Simulation summary

When Ta2TiVB4 (P2/m) is calculated with DFT (PBEsol), the volume is 11.1 A^3/atom.
When Ga_Zn (site 3 of 4) in zinc sulfide (R3m) (1 in every 16 substituted) is calculated with DFT (PBE) (remark: doubtful: it includes the strain energy of another functional's geometry), the energy of substitution is 1.40 eV.
When 2H-molybdenum disulfide is calculated with HSE06@PBE, the calculated largest spacing between adjacent energy levels near the Fermi level is 1.298 eV and the calculated energy of the lowest unoccupied state relative to the highest occupied state is 1.298 eV.
When the TiAlN2 (11-20) surface (P3m1) (4.7 Å thick film) is calculated with DFT (PBEsol), the N(E) within ~0.2 eV of EF is 0.442 states/eV per atom.
When a two-dimensional (2D) nanosheet of indium monotelluride (P63/mmc) (1-layer slab) is calculated with PBE+D3(BJ), the electron affinity is 3.86 eV.
When Zr_Nb in D022 niobium trialuminide (I4/mmm) (1 in every 9 substituted) is calculated with SevenNet-l3i5 (machine-learned potential), the energy of substitution is -0.19 eV.
When neutral Vac_Mg in SrMg2N2 (P-3m1) (pure-element reservoirs, 30-atom supercell) is calculated with DFT (PBE), the defect formation energy is 3.80 eV.
When Bi_Te in TaMoSe2Te2 (P-6m2) (1 in every 8 substituted) is calculated with rev-vdW-DF2, the N(E) within ~0.4 eV of EF is 0.540 states/eV per atom.
We ran DFT (PBE) on the RhCo2Pt3 (1 0 1) surface (P4/mmm) (5.3 Å thick film) and found that its surface energy σ is 1.85 J/m^2.
In experiments on bulk SrO (NaCl structure, Fm-3m), the smallest direct gap is 5.79 eV (2 K, at X). When the (110) surface of rock-salt SrO (Fm-3m) (3.6 Å film) is calculated with r2SCAN meta-GGA, the calculated Eg (direct) is 2.228 eV.
When the (10-11) surface of ilmenite TiFeO3 (R-3) (8.3 Å film) is calculated with r2SCAN meta-GGA, the electron affinity is 3.86 eV.
We ran optB88-vdW on the (100) surface of ZrTiSi2 (Pmn21) (3.7 Å film) (remark: doubtful: it includes the strain energy of another functional's geometry) and found that its surface energy σ is 1.97 J/m^2.